DFT results

Compound & System & Functional & Remark & ¹⁷O quadrupolar coupling constant C_Q [MHz] & Asymmetry η$_{Q}$ of the quadrupole coupling tensor \\
\hline
amorphous InGaZnO4 & O atom (bonded to 2 In and 2 Zn at 1.97 to 2.24 Å), defect-free, quenched sample 1 & DFT (r2SCAN) & such values missed their lab check; a learned potential made the glass & -3.35 & 0.63 \\